Calculated properties

amorphous InGaZnO4 (cooled at 270 K/ps), Ga atom (neighbours O at 1.81, 1.85 and 1.92 Å; nearest metal Ga at 3.10 Å; 1.89 Å from the defect) with the most spin in its sphere at an O vacancy (charge +1; the missing O was bonded to 1 In, 1 Ga and 2 Zn; nearest metals Ga at 1.9 Å, In at 2.2 Å, Zn at 2.4 Å, Zn at 2.6 Å and Ga at 3.4 Å) / HSE06 on r²SCAN geometries (remark: not checked against measurements; a learned potential made the glass; this method's Ga and In couplings were 30 to 70% too small in two measured radicals; the isotropic part lacks core polarization; this form is never the stable one in HSE06) / isotropic ⁶⁹Ga hyperfine coupling 2072 MHz / principal ⁶⁹Ga hyperfine value (smallest in size) 2003 MHz / principal ⁶⁹Ga hyperfine value (middle in size) 2005 MHz / principal ⁶⁹Ga hyperfine value (largest in size) 2208 MHz
In-Ga-Zn oxide (amorphous, 3:2:1 metal atomic ratio), Ga atom (neighbours O at 1.85, 1.86 and 1.90 Å; nearest metal Ga at 3.03 Å; 2.02 Å from the defect) with the most spin in its sphere at an O vacancy holding two H (charge +1; as H2; the missing O was bonded to 2 In, 1 Ga and 1 Zn; nearest metals Ga at 2.0 Å, Zn at 2.6 Å, In at 2.8 Å, In at 3.1 Å and In at 3.6 Å) / LAK on r²SCAN geometries (remark: not checked against measurements; a learned potential made the glass; it may ionize in a larger cell; the isotropic part lacks core polarization; this form is never the stable one in HSE06) / isotropic ⁶⁹Ga hyperfine coupling 2805 MHz / principal ⁶⁹Ga hyperfine value (smallest in size) 2727 MHz / principal ⁶⁹Ga hyperfine value (middle in size) 2728 MHz / principal ⁶⁹Ga hyperfine value (largest in size) 2960 MHz
amorphous oxide of In and Ga in the atomic ratio 1:5, Ga atom (neighbours O at 1.83, 1.83, 1.85 and 1.97 Å; nearest metal Ga at 3.04 Å; 4.5 Å from the defect) at an O vacancy holding two H (charge +1; as H2; the missing O was bonded to 3 Ga; nearest metals Ga at 2.2 Å, Ga at 2.2 Å, Ga at 2.5 Å, In at 3.5 Å and Ga at 3.7 Å) / HSE06 on r²SCAN geometries (remark: not checked against measurements; a learned potential made the glass; it may ionize in a larger cell; this method's Ga and In couplings were 30 to 70% too small in two measured radicals; the isotropic part lacks core polarization; this form is never the stable one in HSE06) / isotropic ⁶⁹Ga hyperfine coupling 41.8 MHz / principal ⁶⁹Ga hyperfine value (smallest in size) 40.3 MHz / principal ⁶⁹Ga hyperfine value (middle in size) 40.5 MHz / principal ⁶⁹Ga hyperfine value (largest in size) 44.7 MHz
amorphous oxide of Ga and Zn in the atomic ratio 5:1, Ga atom (neighbours O at 1.84, 1.85, 1.88 and 1.88 Å; nearest metal Ga at 2.97 Å; 4.73 Å from the defect) at an O vacancy (charge +1; the missing O was bonded to 2 Ga and 1 Zn; nearest metals Ga at 1.9 Å, Ga at 2.0 Å, Zn at 2.5 Å, Ga at 3.0 Å and Ga at 3.2 Å) / LAK on r²SCAN geometries (remark: not checked against measurements; a learned potential made the glass; the isotropic part lacks core polarization; this form is never the stable one in HSE06) / isotropic ⁶⁹Ga hyperfine coupling 64.3 MHz / principal ⁶⁹Ga hyperfine value (smallest in size) 60.9 MHz / principal ⁶⁹Ga hyperfine value (middle in size) 61.6 MHz / principal ⁶⁹Ga hyperfine value (largest in size) 70.3 MHz
amorphous Ga-Zn oxide (Ga:Zn = 1:1), Ga atom (neighbours O at 1.82, 1.92 and 1.92 Å; nearest metal Zn at 3.06 Å; 1.77 Å from the defect) with the most spin in its sphere at an O vacancy (charge +1; the missing O was bonded to 2 Ga and 1 Zn; nearest metals Ga at 1.8 Å, Zn at 2.2 Å, Ga at 2.9 Å, Zn at 2.9 Å and Ga at 3.2 Å) / LAK on r²SCAN geometries (remark: not checked against measurements; a learned potential made the glass; the isotropic part lacks core polarization; this form is never the stable one in HSE06) / isotropic ⁶⁹Ga hyperfine coupling 2749 MHz / principal ⁶⁹Ga hyperfine value (smallest in size) 2669 MHz / principal ⁶⁹Ga hyperfine value (middle in size) 2669 MHz / principal ⁶⁹Ga hyperfine value (largest in size) 2908 MHz
In-Ga-Zn oxide (amorphous, 1:3:6 metal atomic ratio), Ga atom (neighbours O at 1.81, 1.84 and 1.90 Å; nearest metal Ga at 2.73 Å; 1.64 Å from the defect) with the most spin in its sphere at an O vacancy (charge +1; the missing O was bonded to 2 Ga and 1 Zn; nearest metals Ga at 1.6 Å, Ga at 1.8 Å, Zn at 2.5 Å, Ga at 3.4 Å and Zn at 3.5 Å) / HSE06 on r²SCAN geometries (remark: not checked against measurements; a learned potential made the glass; this method's Ga and In couplings were 30 to 70% too small in two measured radicals; the isotropic part lacks core polarization; this form is never the stable one in HSE06) / isotropic ⁶⁹Ga hyperfine coupling 977 MHz / principal ⁶⁹Ga hyperfine value (smallest in size) 909 MHz / principal ⁶⁹Ga hyperfine value (middle in size) 912 MHz / principal ⁶⁹Ga hyperfine value (largest in size) 1110 MHz
In-Ga-Zn oxide (amorphous, 1:3:2 metal atomic ratio), Ga atom (neighbours O at 1.85, 1.86 and 1.87 Å; nearest metal Zn at 2.74 Å; 2.48 Å from the defect) with the most spin in its sphere at an O vacancy holding one H (charge 0; as H on metal; the missing O was bonded to 3 Ga; nearest metals Ga at 1.9 Å, Ga at 1.9 Å, Ga at 2.5 Å, Ga at 3.3 Å and Ga at 3.3 Å) / HSE06 on r²SCAN geometries (remark: not checked against measurements; a learned potential made the glass; this method's Ga and In couplings were 30 to 70% too small in two measured radicals; the isotropic part lacks core polarization; this form is never the stable one in HSE06) / isotropic ⁶⁹Ga hyperfine coupling 1789 MHz / principal ⁶⁹Ga hyperfine value (smallest in size) 1717 MHz / principal ⁶⁹Ga hyperfine value (middle in size) 1722 MHz / principal ⁶⁹Ga hyperfine value (largest in size) 1927 MHz
amorphous Ga2O3, Ga atom (neighbours O at 1.80, 1.82, 1.83 and 1.87 Å; nearest metal Ga at 2.96 Å; 3.23 Å from the defect) at an O vacancy (charge +1; the missing O was bonded to 3 Ga; nearest metals Ga at 1.5 Å, Ga at 1.8 Å, Ga at 2.3 Å, Ga at 3.2 Å and Ga at 3.3 Å) / LAK on r²SCAN geometries (remark: not checked against measurements; a learned potential made the glass; the isotropic part lacks core polarization; this form is never the stable one in HSE06) / isotropic ⁶⁹Ga hyperfine coupling -44.3 MHz / principal ⁶⁹Ga hyperfine value (smallest in size) -42.8 MHz / principal ⁶⁹Ga hyperfine value (middle in size) -44.3 MHz / principal ⁶⁹Ga hyperfine value (largest in size) -45.8 MHz
amorphous Ga-Zn oxide (Ga:Zn = 2:1), Ga atom (neighbours O at 1.86, 1.87, 1.91 and 2.11 Å; nearest metal Ga at 2.65 Å; 4.86 Å from the defect) at an O vacancy holding one H (charge 0; as H on metal; the missing O was bonded to 2 Ga and 2 Zn; nearest metals Zn at 1.7 Å, Ga at 2.1 Å, Zn at 2.4 Å, Ga at 2.5 Å and Ga at 3.5 Å) / r2SCAN (remark: not checked against measurements; a learned potential made the glass; this method's Ga and In couplings were 30 to 70% too small in two measured radicals; the isotropic part lacks core polarization; this form is never the stable one in HSE06) / isotropic ⁶⁹Ga hyperfine coupling 848 MHz / principal ⁶⁹Ga hyperfine value (smallest in size) 818 MHz / principal ⁶⁹Ga hyperfine value (middle in size) 827 MHz / principal ⁶⁹Ga hyperfine value (largest in size) 900 MHz
In-Ga-Zn oxide (amorphous, 5:1:6 metal atomic ratio), Ga atom (neighbours O at 1.87, 1.89 and 1.91 Å; nearest metal Zn at 3.18 Å; 1.8 Å from the defect) with the most spin in its sphere at an O vacancy (charge +1; the missing O was bonded to 1 In, 1 Ga and 1 Zn; nearest metals Ga at 1.8 Å, Zn at 2.1 Å, In at 2.4 Å, Zn at 3.3 Å and Zn at 3.8 Å) / HSE06 on r²SCAN geometries (remark: not checked against measurements; a learned potential made the glass; it may ionize in a larger cell; this method's Ga and In couplings were 30 to 70% too small in two measured radicals; the isotropic part lacks core polarization; this form is never the stable one in HSE06) / isotropic ⁶⁹Ga hyperfine coupling 2420 MHz / principal ⁶⁹Ga hyperfine value (smallest in size) 2353 MHz / principal ⁶⁹Ga hyperfine value (middle in size) 2356 MHz / principal ⁶⁹Ga hyperfine value (largest in size) 2552 MHz
In-Ga-Zn oxide (amorphous, 1:2:1 metal atomic ratio), metal with the most spin at an O vacancy (charge +1) / r2SCAN (remark: not checked against measurements; a learned potential made the glass; this method's Ga and In couplings were 30 to 70% too small in two measured radicals; the isotropic part lacks core polarization; such forms are almost never the stable ones; some sites aren't minima in HSE06) / isotropic ⁶⁹Ga hyperfine coupling (mean over 24 sites where that is Ga) 2054 MHz / isotropic ⁶⁹Ga hyperfine coupling (lowest of 24 sites where that is Ga) 740 MHz / isotropic ⁶⁹Ga hyperfine coupling (highest of 24 sites where that is Ga) 3813 MHz / scatter (1σ) of the isotropic ⁶⁹Ga hyperfine coupling (over 24 sites where that is Ga) 962 MHz
In-Ga-Zn oxide (amorphous, 1:4:1 metal atomic ratio), Ga atom (neighbours O at 1.87, 1.95, 1.97, 1.97, 2.11 and 2.29 Å; nearest metal Ga at 2.89 Å; 4.45 Å from the defect) at an O vacancy (charge +1; the missing O was bonded to 1 In and 1 Ga; nearest metals Ga at 1.9 Å, In at 1.9 Å, Ga at 2.7 Å, Zn at 3.0 Å and Ga at 3.6 Å) / HSE06 on r²SCAN geometries (remark: not checked against measurements; a learned potential made the glass; this method's Ga and In couplings were 30 to 70% too small in two measured radicals; the isotropic part lacks core polarization; this form is never the stable one in HSE06) / isotropic ⁶⁹Ga hyperfine coupling 38.2 MHz / principal ⁶⁹Ga hyperfine value (smallest in size) 36.3 MHz / principal ⁶⁹Ga hyperfine value (middle in size) 36.5 MHz / principal ⁶⁹Ga hyperfine value (largest in size) 41.9 MHz
amorphous In-Ga-Zn oxide (In:Ga:Zn = 3:1:2), Ga atom (neighbours O at 1.78, 1.86 and 1.88 Å; nearest metal Zn at 2.68 Å; 1.92 Å from the defect) with the most spin in its sphere at an O vacancy (charge +1; the missing O was bonded to 1 In, 1 Ga and 2 Zn; nearest metals Ga at 1.9 Å, Zn at 2.0 Å, Zn at 2.4 Å, In at 2.6 Å and In at 3.4 Å) / LAK on r²SCAN geometries (remark: not checked against measurements; a learned potential made the glass; the isotropic part lacks core polarization; this form is never the stable one in HSE06) / isotropic ⁶⁹Ga hyperfine coupling 908 MHz / principal ⁶⁹Ga hyperfine value (smallest in size) 845 MHz / principal ⁶⁹Ga hyperfine value (middle in size) 854 MHz / principal ⁶⁹Ga hyperfine value (largest in size) 1025 MHz
amorphous oxide of In and Ga in the atomic ratio 1:1, Ga atom (neighbours O at 1.85, 1.85, 1.93 and 1.96 Å; nearest metal In at 3.05 Å; 1.97 Å from the defect) at an O vacancy holding one H (charge 0; as H on metal; the missing O was bonded to 1 In and 2 Ga; nearest metals In at 1.6 Å, Ga at 2.0 Å, Ga at 2.7 Å, Ga at 3.5 Å and In at 3.7 Å) / LAK on r²SCAN geometries (remark: not checked against measurements; a learned potential made the glass; the isotropic part lacks core polarization; this form is never the stable one in HSE06) / isotropic ⁶⁹Ga hyperfine coupling 78.0 MHz / principal ⁶⁹Ga hyperfine value (smallest in size) 58.0 MHz / principal ⁶⁹Ga hyperfine value (middle in size) 61.0 MHz / principal ⁶⁹Ga hyperfine value (largest in size) 115 MHz